Relaxed structures from a DFT study of an adlayer of NiCp on Al-terminated Ni2Al3(10-11)

They can include metastable forms and reference structures, such as a clean host or a free molecule. Learned potentials proposed many of the starting structures, and made any amorphous part.

A slab (Al60C15H15Ni33), relaxed in rev-vdW-DF2 with the first 50 atoms held:
123
Lattice="11.7163 0 0 -5.5533 10.3166 0 0 0 27.5" pbc="T T F"
Al 5.361 1.13 6
Al 1.908 3.193 6
Al -1.546 5.256 6
Al 6.716 7.32 6
Al 3.262 9.383 6
Al 2.685 0.572 6.108
Al 8.154 1.882 6.054
Al -0.769 2.635 6.108
Al 4.7 3.946 6.054
Al 7.493 4.698 6.108
Al 1.246 6.009 6.054
Al 4.039 6.762 6.108
Al -2.208 8.072 6.054
Al 0.585 8.825 6.108
Al 6.055 10.136 6.054
Ni 9.837 0.777 7.418
Ni 6.383 2.841 7.418
Ni 2.929 4.904 7.418
Ni -0.524 6.967 7.418
Ni -3.978 9.031 7.418
Ni 7.162 0.221 7.528
Ni 3.708 2.284 7.528
Ni 0.254 4.348 7.528
Ni -3.2 6.411 7.528
Ni 5.063 8.474 7.528
Al 2.598 0.427 8.839
Al -0.856 2.49 8.839
Al 7.407 4.553 8.839
Al 3.953 6.617 8.839
Al 0.499 8.68 8.839
Al 5.391 1.179 8.892
Al 8.184 1.932 8.946
Al 1.937 3.243 8.892
Al 4.73 3.995 8.946
Al -1.517 5.306 8.892
Al 1.276 6.059 8.946
Al 6.746 7.369 8.892
Al -2.178 8.122 8.946
Al 3.292 9.433 8.892
Al 6.085 10.185 8.946
Ni 7.074 0.074 10.257
Ni 3.62 2.138 10.257
Ni 0.166 4.201 10.257
Ni -3.287 6.264 10.257
Ni 4.975 8.328 10.257
Ni 0.945 1.582 10.366
Ni 9.207 3.645 10.366
Ni 5.753 5.708 10.366
Ni 2.299 7.771 10.366
Ni -1.155 9.835 10.366
Al 8.097 1.798 11.631
Al 1.2 5.921 11.632
Al 2.619 0.458 11.727
Al -0.844 2.503 11.692
Al 4.646 3.853 11.656
Al 7.423 4.582 11.71
Al -1.489 5.353 11.748
Al 3.971 6.648 11.714
Al -2.282 7.985 11.659
Al 0.504 8.696 11.694
Al 6.017 10.029 11.652
Al 5.412 1.209 11.79
Al 1.955 3.278 11.786
Al 3.32 9.479 11.75
Al 6.754 7.382 11.873
Ni 9.109 3.472 13.138
Ni 2.195 7.606 13.141
Ni 9.885 0.859 13.223
Ni 0.829 1.399 13.177
Ni 6.443 2.917 13.245
Ni 2.973 4.996 13.245
Ni 5.643 5.526 13.191
Ni -0.477 7.047 13.23
Ni -1.262 9.643 13.182
Ni -3.922 9.112 13.259
Al 8.019 1.648 14.414
Al -1.554 5.241 14.433
Al 1.112 5.786 14.414
Al 3.254 9.367 14.439
Al 2.678 0.56 14.503
Al 5.322 1.127 14.517
Al -0.747 2.67 14.454
Al 1.92 3.162 14.508
Al 4.583 3.749 14.461
Al 7.499 4.714 14.472
Al 4.054 6.782 14.484
Al -2.349 7.849 14.491
Al 0.604 8.859 14.459
Al 5.93 9.905 14.462
Al 6.713 7.304 14.711
Ni 3.634 2.171 15.993
Ni -3.143 6.158 16.033
Ni 4.851 8.434 16.023
H -0.608 5.123 17.105
H 2.425 9.607 17.214
H 10.282 0.707 17.337
H 8.905 3.58 17.354
C -1.604 5.474 17.369
C 3.412 9.204 17.429
H 4.488 4.508 17.511
C 8.952 4.654 17.525
C 4.626 9.954 17.514
C 4.113 3.489 17.594
C 4.905 2.301 17.7
H 5.992 2.252 17.675
C 2.736 3.109 17.687
H 1.884 3.786 17.675
C -1.966 6.817 17.703
H -1.293 7.671 17.723
C 2.68 1.691 17.844
H 2.996 7.028 17.808
C 3.714 7.844 17.753
C 4.02 1.192 17.853
C 5.672 9.061 17.893
H 4.316 0.151 17.959
H 1.773 1.103 17.956
C 7.879 5.486 17.962
C 5.107 7.758 18.044
H -5.006 9.342 18.045
C -3.342 6.819 18.076
H 6.873 5.141 18.186
H 5.633 6.86 18.347
H -3.897 7.682 18.423

A slab (Al60C15H15Ni33), relaxed in rev-vdW-DF2 with the first 50 atoms held:
123
Lattice="11.7163 0 0 -5.5533 10.3166 0 0 0 27.5" pbc="T T F"
Al 5.361 1.13 6
Al 1.908 3.193 6
Al -1.546 5.256 6
Al 6.716 7.32 6
Al 3.262 9.383 6
Al 2.685 0.572 6.108
Al 8.154 1.882 6.054
Al -0.769 2.635 6.108
Al 4.7 3.946 6.054
Al 7.493 4.698 6.108
Al 1.246 6.009 6.054
Al 4.039 6.762 6.108
Al -2.208 8.072 6.054
Al 0.585 8.825 6.108
Al 6.055 10.136 6.054
Ni 9.837 0.777 7.418
Ni 6.383 2.841 7.418
Ni 2.929 4.904 7.418
Ni -0.524 6.967 7.418
Ni -3.978 9.031 7.418
Ni 7.162 0.221 7.528
Ni 3.708 2.284 7.528
Ni 0.254 4.348 7.528
Ni -3.2 6.411 7.528
Ni 5.063 8.474 7.528
Al 2.598 0.427 8.839
Al -0.856 2.49 8.839
Al 7.407 4.553 8.839
Al 3.953 6.617 8.839
Al 0.499 8.68 8.839
Al 5.391 1.179 8.892
Al 8.184 1.932 8.946
Al 1.937 3.243 8.892
Al 4.73 3.995 8.946
Al -1.517 5.306 8.892
Al 1.276 6.059 8.946
Al 6.746 7.369 8.892
Al -2.178 8.122 8.946
Al 3.292 9.433 8.892
Al 6.085 10.185 8.946
Ni 7.074 0.074 10.257
Ni 3.62 2.138 10.257
Ni 0.166 4.201 10.257
Ni -3.287 6.264 10.257
Ni 4.975 8.328 10.257
Ni 0.945 1.582 10.366
Ni 9.207 3.645 10.366
Ni 5.753 5.708 10.366
Ni 2.299 7.771 10.366
Ni -1.155 9.835 10.366
Al 8.098 1.799 11.632
Al 1.199 5.919 11.631
Al 2.617 0.459 11.727
Al -0.845 2.501 11.693
Al 4.644 3.854 11.656
Al 7.425 4.584 11.713
Al -1.49 5.353 11.749
Al 3.97 6.645 11.712
Al -2.283 7.988 11.654
Al 0.504 8.696 11.693
Al 3.32 9.479 11.748
Al 6.014 10.028 11.657
Al 5.413 1.212 11.786
Al 1.953 3.276 11.79
Al 6.753 7.382 11.873
Ni 9.111 3.475 13.141
Ni 2.193 7.603 13.139
Ni 9.885 0.857 13.229
Ni 0.827 1.396 13.18
Ni 6.443 2.922 13.246
Ni 2.969 4.993 13.246
Ni 5.644 5.524 13.192
Ni -0.475 7.048 13.225
Ni -1.261 9.646 13.179
Ni -3.932 9.117 13.258
Al 8.021 1.658 14.413
Al -1.556 5.242 14.437
Al 1.104 5.778 14.416
Al 3.252 9.369 14.434
Al 2.677 0.559 14.502
Al 5.327 1.126 14.509
Al -0.747 2.667 14.455
Al 1.922 3.157 14.517
Al 4.582 3.748 14.463
Al 7.503 4.721 14.481
Al 4.051 6.775 14.475
Al -2.351 7.853 14.468
Al 0.606 8.861 14.456
Al 5.926 9.906 14.486
Al 6.705 7.31 14.712
Ni 3.639 2.163 15.993
Ni -3.135 6.199 16.026
Ni 4.817 8.41 16.032
H 2.731 10.178 17.112
H -1.007 4.529 17.194
C -1.807 5.231 17.42
H -0.763 7.22 17.356
H 2.402 7.513 17.396
C 3.51 9.465 17.374
H 5.227 4.072 17.522
C -1.675 6.65 17.527
C 3.331 8.059 17.548
C 4.534 3.235 17.599
H 10.865 0.456 17.684
H 5.91 1.454 17.675
C 4.898 1.853 17.688
C 3.108 3.322 17.703
H 2.52 4.237 17.681
C 8.556 4.892 17.736
C 4.872 9.777 17.683
C 3.7 1.091 17.84
H 8.145 3.885 17.777
H 3.645 0.01 17.945
C 2.595 1.998 17.851
C -2.94 7.184 17.914
H 1.546 1.731 17.954
C 7.861 6.096 18.047
C 4.575 7.504 17.972
H -3.149 8.236 18.088
C 5.524 8.566 18.058
H 4.744 6.456 18.206
H 6.823 6.164 18.353
H 6.554 8.483 18.385

A slab (Al60C20H20Ni34), relaxed in rev-vdW-DF2 with the first 50 atoms held:
134
Lattice="11.7163 0 0 -5.5533 10.3166 0 0 0 27.5" pbc="T T F"
Al 5.361 1.13 6
Al 1.908 3.193 6
Al -1.546 5.256 6
Al 6.716 7.32 6
Al 3.262 9.383 6
Al 2.685 0.572 6.108
Al 8.154 1.882 6.054
Al -0.769 2.635 6.108
Al 4.7 3.946 6.054
Al 7.493 4.698 6.108
Al 1.246 6.009 6.054
Al 4.039 6.762 6.108
Al -2.208 8.072 6.054
Al 0.585 8.825 6.108
Al 6.055 10.136 6.054
Ni 9.837 0.777 7.418
Ni 6.383 2.841 7.418
Ni 2.929 4.904 7.418
Ni -0.524 6.967 7.418
Ni -3.978 9.031 7.418
Ni 7.162 0.221 7.528
Ni 3.708 2.284 7.528
Ni 0.254 4.348 7.528
Ni -3.2 6.411 7.528
Ni 5.063 8.474 7.528
Al 2.598 0.427 8.839
Al -0.856 2.49 8.839
Al 7.407 4.553 8.839
Al 3.953 6.617 8.839
Al 0.499 8.68 8.839
Al 5.391 1.179 8.892
Al 8.184 1.932 8.946
Al 1.937 3.243 8.892
Al 4.73 3.995 8.946
Al -1.517 5.306 8.892
Al 1.276 6.059 8.946
Al 6.746 7.369 8.892
Al -2.178 8.122 8.946
Al 3.292 9.433 8.892
Al 6.085 10.185 8.946
Ni 7.074 0.074 10.257
Ni 3.62 2.138 10.257
Ni 0.166 4.201 10.257
Ni -3.287 6.264 10.257
Ni 4.975 8.328 10.257
Ni 0.945 1.582 10.366
Ni 9.207 3.645 10.366
Ni 5.753 5.708 10.366
Ni 2.299 7.771 10.366
Ni -1.155 9.835 10.366
Al -2.261 7.983 11.649
Al 2.622 0.456 11.71
Al 8.104 1.786 11.663
Al -0.846 2.509 11.698
Al 4.646 3.856 11.652
Al 7.421 4.59 11.715
Al 1.192 5.914 11.652
Al 3.964 6.642 11.715
Al 0.52 8.705 11.715
Al 5.988 10.045 11.663
Al 5.41 1.229 11.767
Al 1.97 3.27 11.775
Al -1.505 5.351 11.772
Al 6.779 7.409 11.767
Al 3.307 9.459 11.827
Ni 0.854 1.421 13.128
Ni 9.111 3.498 13.135
Ni 9.884 0.863 13.233
Ni 2.974 4.969 13.202
Ni 5.635 5.523 13.194
Ni -0.481 7.043 13.198
Ni 2.192 7.588 13.194
Ni -3.934 9.136 13.243
Ni -1.257 9.643 13.184
Ni 6.449 2.936 13.252
Al 2.692 0.584 14.474
Al 5.388 1.105 14.464
Al 8.039 1.705 14.485
Al -0.738 2.693 14.454
Al 1.95 3.15 14.502
Al 4.567 3.727 14.47
Al 7.508 4.722 14.486
Al -1.596 5.294 14.498
Al 1.098 5.753 14.462
Al 4.055 6.766 14.489
Al 6.683 7.338 14.465
Al -2.335 7.868 14.458
Al 0.588 8.838 14.497
Al 5.946 9.959 14.496
Al 3.264 9.387 14.597
Ni 2.183 7.553 15.848
Ni 9.903 0.916 15.87
Ni 3.713 2.079 16.022
Ni -3.362 6.362 16.023
H -0.997 3.576 16.985
H 1.263 4.915 16.972
H 0.682 1.482 17.217
H 6.342 1.723 17.187
C -1.281 2.548 17.199
C 1.587 5.933 17.18
H -0.335 7.067 17.198
H 5.772 6.583 17.34
H -4.375 8.778 17.252
C -0.39 1.445 17.378
C 5.29 1.817 17.444
C 0.737 7.066 17.363
H -0.953 10.002 17.414
C 9.111 2.09 17.491
H 8.221 2.712 17.503
H 3.795 5.692 17.482
C 2.928 6.345 17.472
C 6.842 6.605 17.531
C -4.051 7.768 17.495
C 4.371 0.735 17.579
C 4.585 3.029 17.729
C 10.556 0.318 17.805
H 5.029 4.02 17.772
C -2.72 7.378 17.826
C 1.544 8.166 17.787
C 9.191 0.721 17.88
C 7.671 5.492 17.876
C 2.896 7.717 17.859
C 3.107 1.272 17.959
C 3.234 2.69 18.049
H 7.328 4.475 18.042
H -1.886 8.06 17.956
H 1.174 9.159 18.028
C -2.713 5.969 18.058
H 5.402 9.655 18.056
H 8.355 0.11 18.202
H 2.226 0.686 18.201
H 3.755 8.301 18.169
H 2.457 3.383 18.36
H -1.858 5.375 18.374

A slab (Al60C20H20Ni34), relaxed in rev-vdW-DF2 with the first 50 atoms held:
134
Lattice="11.7163 0 0 -5.5533 10.3166 0 0 0 27.5" pbc="T T F"
Al 5.361 1.13 6
Al 1.908 3.193 6
Al -1.546 5.256 6
Al 6.716 7.32 6
Al 3.262 9.383 6
Al 2.685 0.572 6.108
Al 8.154 1.882 6.054
Al -0.769 2.635 6.108
Al 4.7 3.946 6.054
Al 7.493 4.698 6.108
Al 1.246 6.009 6.054
Al 4.039 6.762 6.108
Al -2.208 8.072 6.054
Al 0.585 8.825 6.108
Al 6.055 10.136 6.054
Ni 9.837 0.777 7.418
Ni 6.383 2.841 7.418
Ni 2.929 4.904 7.418
Ni -0.524 6.967 7.418
Ni -3.978 9.031 7.418
Ni 7.162 0.221 7.528
Ni 3.708 2.284 7.528
Ni 0.254 4.348 7.528
Ni -3.2 6.411 7.528
Ni 5.063 8.474 7.528
Al 2.598 0.427 8.839
Al -0.856 2.49 8.839
Al 7.407 4.553 8.839
Al 3.953 6.617 8.839
Al 0.499 8.68 8.839
Al 5.391 1.179 8.892
Al 8.184 1.932 8.946
Al 1.937 3.243 8.892
Al 4.73 3.995 8.946
Al -1.517 5.306 8.892
Al 1.276 6.059 8.946
Al 6.746 7.369 8.892
Al -2.178 8.122 8.946
Al 3.292 9.433 8.892
Al 6.085 10.185 8.946
Ni 7.074 0.074 10.257
Ni 3.62 2.138 10.257
Ni 0.166 4.201 10.257
Ni -3.287 6.264 10.257
Ni 4.975 8.328 10.257
Ni 0.945 1.582 10.366
Ni 9.207 3.645 10.366
Ni 5.753 5.708 10.366
Ni 2.299 7.771 10.366
Ni -1.155 9.835 10.366
Al 2.62 0.452 11.707
Al 8.103 1.781 11.667
Al -0.846 2.507 11.696
Al 4.646 3.855 11.652
Al 7.419 4.585 11.707
Al 1.191 5.916 11.654
Al 3.965 6.644 11.713
Al -2.261 7.981 11.652
Al 0.518 8.704 11.714
Al 5.989 10.042 11.669
Al 5.409 1.227 11.769
Al 1.971 3.273 11.771
Al -1.505 5.351 11.77
Al 6.779 7.408 11.77
Al 3.307 9.459 11.831
Ni 0.852 1.424 13.124
Ni 9.112 3.49 13.126
Ni 9.886 0.86 13.245
Ni 2.974 4.977 13.199
Ni 5.635 5.523 13.19
Ni -0.481 7.042 13.199
Ni 2.194 7.594 13.191
Ni -3.933 9.134 13.25
Ni -1.261 9.643 13.188
Ni 6.451 2.931 13.251
Al 2.688 0.593 14.461
Al 5.386 1.112 14.468
Al 8.047 1.711 14.505
Al -0.737 2.689 14.451
Al 1.95 3.167 14.49
Al 4.57 3.731 14.468
Al 7.511 4.713 14.464
Al -1.589 5.285 14.488
Al 1.101 5.765 14.47
Al 4.058 6.773 14.487
Al 6.689 7.335 14.469
Al -2.335 7.859 14.467
Al 0.588 8.846 14.49
Al 5.954 9.965 14.512
Al 3.273 9.401 14.607
Ni 2.184 7.573 15.836
Ni 9.929 0.941 15.912
Ni 3.688 2.093 16.006
Ni -3.357 6.311 16.01
H 0.583 2.254 17.026
H -1.715 3.683 16.967
H 0.842 5.149 17.048
C 10.099 2.636 17.246
C 1.365 6.092 17.208
H 6.229 1.563 17.27
C -0.407 1.883 17.281
H 5.819 5.911 17.329
H 6.838 8.395 17.293
H -1.167 9.938 17.332
H 3.507 5.449 17.366
C 2.773 6.248 17.424
C 0.752 7.367 17.424
H -0.313 7.569 17.35
C 4.196 0.673 17.532
C 5.176 1.708 17.489
C 6.856 6.169 17.53
C 7.395 7.488 17.509
C 9.04 1.784 17.693
C 10.995 0.569 17.753
C 4.525 2.945 17.791
C 7.914 5.264 17.846
C -2.929 7.4 17.817
C 3.021 7.605 17.787
C 1.77 8.298 17.786
C 2.941 1.265 17.861
H 8.009 2.081 17.856
H 5.02 3.905 17.907
C 9.6 0.519 18.024
H 2.007 0.731 18.005
C 3.142 2.669 18.022
H 7.814 4.191 17.974
C -2.608 6.025 18.025
H 4 8.02 18.013
H -2.261 8.245 17.956
H 1.602 9.347 18.012
H 6.154 10.096 17.968
H 2.387 3.394 18.317
H -1.638 5.633 18.32
H 3.516 10.007 18.473

A slab (Al60C20H20Ni34), relaxed in rev-vdW-DF2 with the first 50 atoms held:
134
Lattice="11.7163 0 0 -5.5533 10.3166 0 0 0 27.5" pbc="T T F"
Al 5.361 1.13 6
Al 1.908 3.193 6
Al -1.546 5.256 6
Al 6.716 7.32 6
Al 3.262 9.383 6
Al 2.685 0.572 6.108
Al 8.154 1.882 6.054
Al -0.769 2.635 6.108
Al 4.7 3.946 6.054
Al 7.493 4.698 6.108
Al 1.246 6.009 6.054
Al 4.039 6.762 6.108
Al -2.208 8.072 6.054
Al 0.585 8.825 6.108
Al 6.055 10.136 6.054
Ni 9.837 0.777 7.418
Ni 6.383 2.841 7.418
Ni 2.929 4.904 7.418
Ni -0.524 6.967 7.418
Ni -3.978 9.031 7.418
Ni 7.162 0.221 7.528
Ni 3.708 2.284 7.528
Ni 0.254 4.348 7.528
Ni -3.2 6.411 7.528
Ni 5.063 8.474 7.528
Al 2.598 0.427 8.839
Al -0.856 2.49 8.839
Al 7.407 4.553 8.839
Al 3.953 6.617 8.839
Al 0.499 8.68 8.839
Al 5.391 1.179 8.892
Al 8.184 1.932 8.946
Al 1.937 3.243 8.892
Al 4.73 3.995 8.946
Al -1.517 5.306 8.892
Al 1.276 6.059 8.946
Al 6.746 7.369 8.892
Al -2.178 8.122 8.946
Al 3.292 9.433 8.892
Al 6.085 10.185 8.946
Ni 7.074 0.074 10.257
Ni 3.62 2.138 10.257
Ni 0.166 4.201 10.257
Ni -3.287 6.264 10.257
Ni 4.975 8.328 10.257
Ni 0.945 1.582 10.366
Ni 9.207 3.645 10.366
Ni 5.753 5.708 10.366
Ni 2.299 7.771 10.366
Ni -1.155 9.835 10.366
Al -2.262 7.983 11.649
Al 2.61 0.459 11.716
Al 8.1 1.792 11.654
Al -0.84 2.512 11.714
Al 4.639 3.856 11.664
Al 7.432 4.583 11.714
Al 1.198 5.907 11.663
Al 3.965 6.635 11.699
Al 0.512 8.714 11.707
Al 5.997 10.043 11.652
Al 5.426 1.22 11.767
Al 1.953 3.269 11.828
Al -1.498 5.354 11.766
Al 6.779 7.401 11.773
Al 3.3 9.476 11.774
Ni 5.669 5.554 13.136
Ni 2.201 7.615 13.128
Ni 9.872 0.848 13.201
Ni 0.833 1.4 13.193
Ni 9.099 3.453 13.196
Ni 2.982 4.985 13.234
Ni -0.453 7.057 13.241
Ni -3.933 9.105 13.197
Ni -1.276 9.655 13.184
Ni 6.437 2.944 13.253
Al 2.692 0.58 14.499
Al 5.326 1.143 14.465
Al 8.023 1.662 14.476
Al -0.773 2.651 14.487
Al 4.599 3.761 14.488
Al 7.506 4.725 14.483
Al -1.515 5.237 14.463
Al 1.14 5.829 14.495
Al 4.074 6.817 14.455
Al 6.771 7.295 14.499
Al -2.328 7.864 14.459
Al 0.593 8.839 14.467
Al 3.203 9.402 14.499
Al 5.899 9.884 14.46
Al 1.91 3.196 14.597
Ni 0.803 1.374 15.851
Ni 3.019 5.029 15.868
Ni 6.974 0.124 16.023
Ni -3.168 6.247 16.021
H 4.94 7.039 16.992
H 5.006 9.694 16.957
C 11.327 0.118 17.177
C 4.183 6.286 17.203
H 2.296 7.478 17.228
H -4.074 9.217 17.201
H 5.515 2.301 17.251
H -1.652 4.116 17.289
H -0.589 6.592 17.285
H -1.157 10.167 17.331
C 2.786 6.522 17.383
C -4.551 10.177 17.365
C 5.439 0.082 17.537
C 6.035 1.375 17.483
C -0.619 1.5 17.469
H 10.127 1.986 17.475
H 5.41 4.435 17.499
C 4.431 4.905 17.488
C -2.191 5.036 17.5
C -1.623 6.343 17.512
C 1.626 1.073 17.794
C 7.422 1.234 17.802
C 8.14 5.157 17.833
C 2.178 5.298 17.803
H 8.131 2.05 17.911
C 0.621 2.082 17.864
C 3.197 4.302 17.872
C -2.649 7.268 17.863
C 0.898 9.461 17.897
H 2.677 1.188 18.045
H 7.446 4.331 17.963
H 1.127 5.169 18.049
H -2.501 8.331 18.028
C 7.857 6.537 18.059
H 0.732 8.404 18.082
C 2.125 10.169 18.058
H 0.759 3.109 18.182
H 3.074 3.271 18.182
H 6.903 6.951 18.377
H 3.074 9.743 18.376

A slab (Al60C20H20Ni34), relaxed in rev-vdW-DF2 with the first 50 atoms held:
134
Lattice="11.7163 0 0 -5.5533 10.3166 0 0 0 27.5" pbc="T T F"
Al 5.361 1.13 6
Al 1.908 3.193 6
Al -1.546 5.256 6
Al 6.716 7.32 6
Al 3.262 9.383 6
Al 2.685 0.572 6.108
Al 8.154 1.882 6.054
Al -0.769 2.635 6.108
Al 4.7 3.946 6.054
Al 7.493 4.698 6.108
Al 1.246 6.009 6.054
Al 4.039 6.762 6.108
Al -2.208 8.072 6.054
Al 0.585 8.825 6.108
Al 6.055 10.136 6.054
Ni 9.837 0.777 7.418
Ni 6.383 2.841 7.418
Ni 2.929 4.904 7.418
Ni -0.524 6.967 7.418
Ni -3.978 9.031 7.418
Ni 7.162 0.221 7.528
Ni 3.708 2.284 7.528
Ni 0.254 4.348 7.528
Ni -3.2 6.411 7.528
Ni 5.063 8.474 7.528
Al 2.598 0.427 8.839
Al -0.856 2.49 8.839
Al 7.407 4.553 8.839
Al 3.953 6.617 8.839
Al 0.499 8.68 8.839
Al 5.391 1.179 8.892
Al 8.184 1.932 8.946
Al 1.937 3.243 8.892
Al 4.73 3.995 8.946
Al -1.517 5.306 8.892
Al 1.276 6.059 8.946
Al 6.746 7.369 8.892
Al -2.178 8.122 8.946
Al 3.292 9.433 8.892
Al 6.085 10.185 8.946
Ni 7.074 0.074 10.257
Ni 3.62 2.138 10.257
Ni 0.166 4.201 10.257
Ni -3.287 6.264 10.257
Ni 4.975 8.328 10.257
Ni 0.945 1.582 10.366
Ni 9.207 3.645 10.366
Ni 5.753 5.708 10.366
Ni 2.299 7.771 10.366
Ni -1.155 9.835 10.366
Al 8.103 1.793 11.649
Al -2.261 7.984 11.649
Al 2.612 0.46 11.722
Al -0.831 2.519 11.723
Al 4.634 3.855 11.663
Al 7.431 4.582 11.712
Al 1.198 5.908 11.663
Al 3.964 6.635 11.701
Al 0.513 8.715 11.712
Al 6.001 10.045 11.65
Al 5.426 1.22 11.768
Al 1.951 3.266 11.834
Al -1.498 5.355 11.77
Al 6.779 7.4 11.77
Al 3.303 9.476 11.77
Ni 5.663 5.548 13.131
Ni 2.202 7.617 13.132
Ni 9.882 0.85 13.193
Ni 0.837 1.4 13.205
Ni 6.432 2.945 13.247
Ni 9.106 3.453 13.194
Ni 2.976 4.982 13.233
Ni -0.456 7.06 13.248
Ni -3.935 9.103 13.194
Ni -1.275 9.653 13.194
Al 2.689 0.568 14.513
Al 5.33 1.142 14.467
Al 8.033 1.669 14.453
Al -0.771 2.635 14.518
Al 4.593 3.759 14.491
Al 7.504 4.72 14.476
Al -1.522 5.233 14.471
Al 1.13 5.824 14.487
Al 4.067 6.807 14.463
Al 6.754 7.286 14.489
Al -2.34 7.86 14.455
Al 0.601 8.844 14.477
Al 3.216 9.404 14.489
Al 5.908 9.89 14.46
Al 1.903 3.18 14.612
Ni 0.806 1.334 15.906
Ni 2.996 5.022 15.857
Ni 7.024 0.152 16.006
Ni -3.199 6.25 16.01
H 6.907 8.906 16.962
H 4.596 10.308 17.003
H 4.344 7.422 17.081
C 3.815 6.484 17.238
C -4.919 9.95 17.247
C 11.133 0.373 17.269
H 4.502 0.731 17.307
H 6.367 2.657 17.271
H -0.646 6.703 17.26
H -1.645 4.213 17.351
H 5.483 4.995 17.388
C 4.418 5.201 17.449
C 2.404 6.336 17.445
H 1.676 7.141 17.389
C 5.559 0.583 17.507
C 6.549 1.609 17.499
C -2.207 5.122 17.539
C -1.676 6.444 17.495
C 1.68 0.495 17.706
C -0.287 1.691 17.743
C 7.805 1.015 17.823
C 3.39 4.276 17.801
C 2.145 4.978 17.798
C -2.733 7.355 17.797
C 0.652 9.667 17.833
H 2.712 0.21 17.879
H 8.744 1.546 17.941
H -1.009 2.475 17.949
C 8.123 5.215 17.869
H -2.634 8.432 17.887
C 1.104 1.754 18.03
H 3.55 3.224 18.024
H 7.459 4.372 18.044
H 1.162 4.569 18.019
C 7.797 6.595 18.029
H 0.153 8.712 17.978
C 2.04 9.935 18.029
H 6.829 6.991 18.326
H 2.795 9.211 18.329
H 1.62 2.589 18.484

A slab (Al60C25H25Ni35), relaxed in rev-vdW-DF2 with the first 50 atoms held:
145
Lattice="11.7163 0 0 -5.5533 10.3166 0 0 0 27.5" pbc="T T F"
Al 5.361 1.13 6
Al 1.908 3.193 6
Al -1.546 5.256 6
Al 6.716 7.32 6
Al 3.262 9.383 6
Al 2.685 0.572 6.107
Al 8.154 1.882 6.054
Al -0.769 2.635 6.107
Al 4.7 3.946 6.054
Al 7.493 4.698 6.107
Al 1.246 6.009 6.054
Al 4.039 6.762 6.107
Al -2.208 8.072 6.054
Al 0.585 8.825 6.107
Al 6.055 10.136 6.054
Ni 9.837 0.777 7.418
Ni 6.383 2.841 7.418
Ni 2.929 4.904 7.418
Ni -0.524 6.967 7.418
Ni -3.978 9.031 7.418
Ni 7.162 0.221 7.528
Ni 3.708 2.284 7.528
Ni 0.254 4.348 7.528
Ni -3.2 6.411 7.528
Ni 5.063 8.474 7.528
Al 2.598 0.427 8.839
Al -0.856 2.49 8.839
Al 7.407 4.553 8.839
Al 3.953 6.617 8.839
Al 0.499 8.68 8.839
Al 5.391 1.179 8.892
Al 8.184 1.932 8.946
Al 1.937 3.243 8.892
Al 4.73 3.995 8.946
Al -1.517 5.306 8.892
Al 1.276 6.059 8.946
Al 6.746 7.369 8.892
Al -2.178 8.122 8.946
Al 3.292 9.433 8.892
Al 6.085 10.185 8.946
Ni 7.074 0.074 10.257
Ni 3.62 2.138 10.257
Ni 0.166 4.201 10.257
Ni -3.287 6.264 10.257
Ni 4.975 8.328 10.257
Ni 0.945 1.582 10.366
Ni 9.207 3.645 10.366
Ni 5.753 5.708 10.366
Ni 2.299 7.771 10.366
Ni -1.155 9.835 10.366
Al 8.101 1.786 11.648
Al -2.272 7.978 11.639
Al 2.613 0.461 11.709
Al -0.834 2.519 11.706
Al 4.634 3.861 11.664
Al 7.419 4.583 11.701
Al 1.201 5.904 11.66
Al 3.974 6.652 11.725
Al 0.517 8.701 11.696
Al 6.001 10.04 11.654
Al 5.418 1.22 11.773
Al 1.951 3.27 11.834
Al -1.489 5.338 11.784
Al 6.758 7.398 11.835
Al 3.318 9.461 11.796
Ni 9.1 3.463 13.134
Ni -1.267 9.653 13.111
Ni 9.89 0.877 13.215
Ni 0.839 1.404 13.165
Ni 6.435 2.949 13.221
Ni 2.99 5.003 13.249
Ni 5.647 5.546 13.173
Ni -0.464 7.056 13.207
Ni 2.191 7.585 13.163
Ni -3.928 9.136 13.226
Al -2.331 7.88 14.44
Al 2.706 0.596 14.488
Al 5.315 1.142 14.464
Al 8.019 1.684 14.468
Al -0.761 2.654 14.462
Al 4.594 3.78 14.509
Al 7.521 4.738 14.461
Al -1.57 5.266 14.486
Al 1.121 5.797 14.493
Al 4.048 6.806 14.512
Al 0.561 8.838 14.453
Al 3.19 9.411 14.504
Al 5.92 9.937 14.47
Al 1.885 3.195 14.595
Al 6.68 7.351 14.613
Ni 6.923 0.153 15.947
Ni 3.689 2.202 15.979
Ni 0.088 4.238 16.013
Ni -3.264 6.33 15.956
Ni 4.875 8.473 16.043
H 9.801 0.796 17.024
H 3.09 4.496 16.955
H -4.06 8.462 17.128
H 2.234 9.209 17.064
H 5.845 2.121 17.168
H 9.306 3.408 17.235
H -1.885 6.138 17.153
H -1.005 10.047 17.167
C -1.195 5.294 17.289
H 6.46 6.029 17.313
C 3.305 9.092 17.274
C 4.339 10.076 17.336
C -1.458 3.897 17.432
C 3.618 3.705 17.491
C 6.226 1.185 17.585
H 2.043 2.062 17.624
C -0.034 10.241 17.621
C 0.146 5.549 17.713
C -3.663 7.598 17.654
C 7.412 6.304 17.765
H 0.606 6.532 17.791
C 3.811 7.876 17.837
C 3.017 2.454 17.93
C 5.475 9.468 17.94
C -0.276 3.294 17.956
H 3.245 6.96 17.999
H -0.157 2.244 18.214
C 0.69 4.319 18.158
H -5.295 9.957 18.162
C 5.132 8.13 18.279
H 5.256 4.91 18.449
C 4.638 4.016 18.458
C 7.192 1.148 18.639
H 1.662 4.187 18.614
C -2.744 7.701 18.742
C 0.506 9.489 18.709
H 5.764 7.438 18.82
H 7.89 1.951 18.878
C 7.967 5.659 18.905
H -2.117 8.566 18.949
H 0.18 8.494 19.012
C 3.694 2.044 19.099
H 7.701 4.661 19.254
C 1.517 10.244 19.325
C 4.667 3.017 19.429
C -2.811 6.523 19.502
H 3.509 1.121 19.647
H 2.139 9.916 20.157
H 5.352 2.962 20.272
H -2.209 6.296 20.381
